Simulation summary

At the BEEF-vdW against the same mixture relaxed again level, Ag2PtZrO5 (space group Pnma) (compare: mixture) shows an energy in BEEF-vdW above the mixture of its competing phases of -11 meV per atom.
At the BEEF-vdW against the same mixture relaxed again level, YTi3N5 (space group Cmcm) (compare: mixture) shows an energy in BEEF-vdW above the mixture of its competing phases of 30 meV per atom.
At the BEEF-vdW against the same mixture relaxed again level, BeGa2GeN4 (space group Pc) (compare: mixture) shows an energy in BEEF-vdW above the mixture of its competing phases of 12 meV per atom.
According to BEEF-vdW against the same mixture relaxed again, NaV3O6 (space group P6_3/m) (compare: mixture) has an energy in BEEF-vdW above the mixture of its competing phases of 47 meV per atom.